DFT (PBEsol) predicts that MgZrRuAl (F-43m) has a ΔHf of -0.27 eV per atom.
DFT (PBE) predicts that cubic HfO2 (Fm-3m) has a computed bandgap energy of 3.80 eV. Measurements on HfO2 (phase not stated) find a band gap of 6.0 eV (gate oxide).